First-principles data

* TiAuGa (F-43m): DD-PBE0 calculated energy gap 0.81 eV
* Nb₂Fe (P3̄m1, trigonal), using the Nb₂Ru cell parameters: MS2 electronic density of states near the Fermi level (within about 0.2 eV) 0.928 states/eV per atom, spin polarization near the Fermi level 16.14 %, largest single-site spin moment (m_max) 1.506 μ_B